Computed values

hybrid DFT (HSE06) run on wurtzite aluminum nitride, Sb substitutional on N, charge +2, spin 1, about Cs symmetry, nucleus: Al with 4 N at 1.87 to 2.04 Å, 1 Sb at 2.56 Å and 3 Al at 2.57 to 2.58 Å, 2.56 Å from the atom with the most spin (remark: the isotropic part lacks core polarization) finished: ²⁷Al isotropic hyperfine coupling constant = -19.3 MHz, axial part b of the aluminum-27 hyperfine interaction (A∥ = A_iso + 2b) = 2.81 MHz